Q: What does PBEsol give for the (-221) twin boundary in monoclinic HfO2 (remark: not checked against measurements; may depend on the cell's size)?
A: The grain-boundary energy, γ_GB is 1.201 J/m2.

Q: What does RPBE give for the Σ9 (221)[1-10] symmetric tilt grain boundary in rock-salt TiN (remark: not checked against measurements)?
A: The grain-boundary energy, γ_GB is 1.982 J/m2.

Task: estimate the RPBE result for the asymmetric 61.9° grain boundary (1 -5 5)/(-7 -1 1) (Σ17) in fcc Cu (remark: not checked against measurements).
Answer: grain-boundary energy γ_GB 0.52 J/m2

Q: What does RPBE give for hcp Hf (112̄4)[11̄00] symmetric tilt grain boundary (remark: the same calculation in r2SCAN missed its lab check; a lower structure may exist; may depend on the cell's size; the boundary is a wide layer)?
A: The grain-boundary energy, γ_GB is 0.626 J/m2.

Task: estimate the PBEsol result for the Σ9 (771)/(-5-57)[1-10] asymmetric tilt grain boundary in diamond-cubic Ge (remark: not checked against measurements; a lower structure may exist).
Answer: grain-boundary energy, γ_GB 0.355 J/m2

Task: estimate the PBEsol result for the Σ73 (11 -3 4)[11-2] symmetric tilt grain boundary in bcc W (remark: the same calculation in r2SCAN missed its lab check).
Answer: grain-boundary energy, γ_GB 2.638 J/m2

Q: What does PBEsol give for the [1̄11] symmetric tilt GB Σ21(541) of FCC rhodium (remark: the same calculation in r2SCAN missed its lab check; a lower structure may exist)?
A: The grain-boundary energy, γ_GB is 1.685 J/m2.

Q: What does PBEsol give for the 61° asymmetrical (2 4 3̄)//(1̄ 5̄ 3) grain boundary in TiSi₂ (C54) (with a the shortest axis and c the longest) (remark: not checked against measurements)?
A: The grain-boundary energy γ_GB is 1.5 J/m2.

Q: What does RPBE give for the Σ17 (410)[001] symmetric tilt grain boundary in rock-salt TaC (remark: not checked against measurements)?
A: The grain-boundary energy, γ_GB is 1.978 J/m2.

Q: What does PBEsol give for the asymmetric 65° grain boundary (-1 1 -8)/(7 1 2) in C11b MoSi2 (remark: not checked against measurements)?
A: The grain-boundary energy γ_GB is 2.31 J/m2.

Task: estimate the PBEsol result for the Σ = 3 [11̄0] (441)//(225) asymmetrical tilt boundary in NaCl-type MgO (remark: not checked against measurements).
Answer: grain-boundary energy, γ_GB 1.660 J/m2

Task: estimate the PBEsol result for the (101̄5) twin grain boundary in WC-structure TaN (remark: not checked against measurements).
Answer: grain-boundary energy, γ_GB 2.572 J/m2